PBEsol+DMFT gives TiCr3C2N2 (space group C2/m) (on the lattice of HfCr3C2N2) a largest lasting moment of a d shell in the paramagnet of 0.530 μB, a largest instantaneous moment of a d shell of 1.990 μB and a mass enhancement of the quasiparticles of 1.595.
PBEsol+DMFT predicts that MoNiAg2Al6 (space group Amm2) (-1% uniaxial strain along [100]) has a largest lasting moment of a d shell in the paramagnet of 0.109 μB, a largest instantaneous moment of a d shell of 1.644 μB and a mass enhancement of the quasiparticles of 1.069.
PBEsol+DMFT predicts that the La-Ni-Al compound LaNiAl (space group C2/m) has a largest lasting moment of a d shell in the paramagnet of 0.029 μB, a largest instantaneous moment of a d shell of 0.990 μB and a mass enhancement of the quasiparticles of 1.092.
PBEsol+DMFT predicts that the Fe-Ni-Cu compound FeNi3Cu4 (space group I4/mmm) (pressure: 15 GPa) has a largest lasting moment of a d shell in the paramagnet of 2.368 μB and a largest instantaneous moment of a d shell of 2.594 μB.
PBEsol+DMFT gives MnSiN2 (space group R-3m) (remark: not the ground state) a largest lasting moment of a d shell in the paramagnet of 2.863 μB and a largest instantaneous moment of a d shell of 3.127 μB.
PBEsol+DMFT gives BaNiTe2O8 (space group R-3) a largest lasting moment of a d shell in the paramagnet of 1.843 μB and a largest instantaneous moment of a d shell of 1.891 μB.
PBEsol+DMFT gives RuCo2Ir2ZnGa2 (space group P4mm) a largest lasting moment of a d shell in the paramagnet of 0.803 μB, a largest instantaneous moment of a d shell of 1.694 μB and a mass enhancement of the quasiparticles of 2.205.
PBEsol+DMFT predicts that the Fe-Co-Zn compound Fe5CoZn2 (space group Pbam) has a largest lasting moment of a d shell in the paramagnet of 2.008 μB and a largest instantaneous moment of a d shell of 2.429 μB.
PBEsol+DMFT gives the niobium cobalt selenide NbCoSe2 (space group P-4m2) a largest lasting moment of a d shell in the paramagnet of 0.457 μB, a largest instantaneous moment of a d shell of 1.707 μB and a mass enhancement of the quasiparticles of 1.576.
PBEsol+DMFT predicts that the V-Ag compound VAg3 (space group I4/mmm) (remark: not the ground state) has a largest lasting moment of a d shell in the paramagnet of 3.498 μB and a largest instantaneous moment of a d shell of 3.632 μB.
PBEsol+DMFT gives the hafnium vanadium oxide HfVO4 (space group C2/m) (+2.4% (001) biaxial strain) a largest lasting moment of a d shell in the paramagnet of 1.016 μB and a largest instantaneous moment of a d shell of 1.571 μB.
PBEsol+DMFT predicts that the Ta-Ir-Co compound Ta2Ir3Co3 (space group Pm) has a largest lasting moment of a d shell in the paramagnet of 0.299 μB, a largest instantaneous moment of a d shell of 1.491 μB and a mass enhancement of the quasiparticles of 1.365.
PBEsol+DMFT gives the Co-Cu compound CoCu2 (space group P-3m1) a largest lasting moment of a d shell in the paramagnet of 0.897 μB, a largest instantaneous moment of a d shell of 1.617 μB and a mass enhancement of the quasiparticles of 2.557.
PBEsol+DMFT predicts that Mn2V3Pt2Ni3 (space group P4/mmm) has a largest lasting moment of a d shell in the paramagnet of 3.435 μB and a largest instantaneous moment of a d shell of 3.622 μB.
PBEsol+DMFT gives the Ir-Ni compound Ir3Ni2 (space group R-3m) a largest lasting moment of a d shell in the paramagnet of 0.188 μB, a largest instantaneous moment of a d shell of 1.052 μB and a mass enhancement of the quasiparticles of 1.373.
PBEsol+DMFT predicts that Co2PdGeSi2 (space group P4/mmm) (pressure: 12 GPa) has a largest lasting moment of a d shell in the paramagnet of 0.276 μB, a largest instantaneous moment of a d shell of 1.324 μB and a mass enhancement of the quasiparticles of 1.485.
PBEsol+DMFT predicts that FeRhPdMn (space group I-4m2) (at 3 GPa) has a largest lasting moment of a d shell in the paramagnet of 3.585 μB and a largest instantaneous moment of a d shell of 3.750 μB.
PBEsol+DMFT predicts that the lithium scandium ruthenium oxide Li2ScRuO6 (space group Fm-3m) has a largest lasting moment of a d shell in the paramagnet of 0.286 μB, a largest instantaneous moment of a d shell of 1.721 μB and a mass enhancement of the quasiparticles of 1.168.
PBEsol+DMFT gives the potassium iron oxide KFeO3 (space group R-3) a largest lasting moment of a d shell in the paramagnet of 2.834 μB and a largest instantaneous moment of a d shell of 3.108 μB.
PBEsol+DMFT gives VW4Ge3 (space group I4/mcm) a largest lasting moment of a d shell in the paramagnet of 0.180 μB, a largest instantaneous moment of a d shell of 1.851 μB and a mass enhancement of the quasiparticles of 1.074.
PBEsol+DMFT predicts that Heusler Mn2VAl (space group Fm-3m) has a largest lasting moment of a d shell in the paramagnet of 0.858 μB, a largest instantaneous moment of a d shell of 2.123 μB and a mass enhancement of the quasiparticles of 1.964.
PBEsol+DMFT predicts that Co3AsO8 (space group R-3m) (pressure: 20 GPa) has a largest lasting moment of a d shell in the paramagnet of 0.571 μB, a largest instantaneous moment of a d shell of 1.387 μB and a mass enhancement of the quasiparticles of 2.012.
PBEsol+DMFT predicts that Sc3RhGaAl2SnGe (space group Pm) has a largest lasting moment of a d shell in the paramagnet of 0.020 μB, a largest instantaneous moment of a d shell of 1.156 μB and a mass enhancement of the quasiparticles of 1.009.
PBEsol+DMFT gives MnRh (space group Pm-3m) a largest lasting moment of a d shell in the paramagnet of 3.728 μB and a largest instantaneous moment of a d shell of 3.868 μB.
PBEsol+DMFT gives the copper nickel oxide CuNiO2 (space group Pmmm) a largest lasting moment of a d shell in the paramagnet of 1.813 μB and a largest instantaneous moment of a d shell of 1.867 μB.
PBEsol+DMFT predicts that VMnAl2 (space group P4/mmm) (+1.5% biaxial strain in the (001) plane) has a largest lasting moment of a d shell in the paramagnet of 2.237 μB and a largest instantaneous moment of a d shell of 2.736 μB.
PBEsol+DMFT predicts that the V-Mo-Ni compound VMoNi4 (space group Pmmn) has a largest lasting moment of a d shell in the paramagnet of 0.172 μB, a largest instantaneous moment of a d shell of 1.878 μB and a mass enhancement of the quasiparticles of 1.365.
PBEsol+DMFT predicts that Pb2TiBiSe6 (space group R-3) (-3% biaxial strain in the (0001) plane) has a largest lasting moment of a d shell in the paramagnet of 0.000 μB, a largest instantaneous moment of a d shell of 1.478 μB and a mass enhancement of the quasiparticles of 1.009.
PBEsol+DMFT gives the calcium cobalt germanide CaCoGe (space group C2/m) (pressure: 6 GPa) a largest lasting moment of a d shell in the paramagnet of 0.286 μB, a largest instantaneous moment of a d shell of 1.351 μB and a mass enhancement of the quasiparticles of 1.498.
PBEsol+DMFT gives Mn3AsCl2Br (space group Pm) (with the lattice vectors of Cd3AsCl2Br) a largest lasting moment of a d shell in the paramagnet of 4.867 μB and a largest instantaneous moment of a d shell of 4.881 μB.
PBEsol+DMFT predicts that the lead nickel chloride PbNi2Cl6 (space group P-31m) has a largest lasting moment of a d shell in the paramagnet of 1.875 μB and a largest instantaneous moment of a d shell of 1.909 μB.
PBEsol+DMFT gives the W-Fe-Ru compound WFeRu6 (space group P4/mmm) (under +1.12% shear between [001] and [110]) (remark: not the ground state) a largest lasting moment of a d shell in the paramagnet of 1.192 μB, a largest instantaneous moment of a d shell of 2.163 μB and a mass enhancement of the quasiparticles of 1.633.